PuHgBi2 (P4/mmm) by DFT (r2SCAN) -> ΔHf -0.4 eV atom⁻¹
AgIn8 (I4/mmm) by DFT (r2SCAN) -> ΔHf 0.0 eV atom⁻¹
BaCdO2 (Pnma) by DFT (r2SCAN) -> ΔHf -2.1 eV atom⁻¹
Cu2MgSiTe4 (I-42m) by r²SCAN+rVV10 -> ΔHf -0.3 eV atom⁻¹
SrCu2GeSe4 (Ama2) by r²SCAN+rVV10 -> ΔHf -0.8 eV atom⁻¹
ErAgSn2 (P4/mmm) by r²SCAN+rVV10 -> ΔHf -0.5 eV atom⁻¹
LaCdO (P4/nmm) by DFT (r2SCAN) -> ΔHf -2.2 eV atom⁻¹
GdRuO4 (C2/c) by r²SCAN+rVV10 -> ΔHf -2.2 eV atom⁻¹
Sc3RhO6 (R-3) by DFT (r2SCAN) -> ΔHf -3.1 eV atom⁻¹
Mg8Sn8Sb15N (C2) by HSEsol -> ΔHf -0.2 eV atom⁻¹
Sc6SeO12 (R-3) by DFT (r2SCAN) -> ΔHf -3.2 eV atom⁻¹
CaRh6Si4 (P-6m2) by DFT (r2SCAN) -> ΔHf -1.0 eV atom⁻¹